{"formula": "Pb2TeBrCl", "sg": "C2/m", "xc": "rSCAN", "remark": "doubtful: it includes the strain energy of another functional's geometry", "enthalpy of mixing ΔH_mix from the R-3m end members Pb2TeBr2 and Pb2TeCl2 [meV/atom]": 0.857}
{"formula": "Pb4Te2Br3Cl", "sg": "Cm", "xc": "HSE06", "remark": "doubtful: it includes the strain energy of another functional's geometry", "enthalpy of mixing ΔH_mix from the R-3m end members Pb2TeBr2 and Pb2TeCl2 [meV/atom]": 0.116}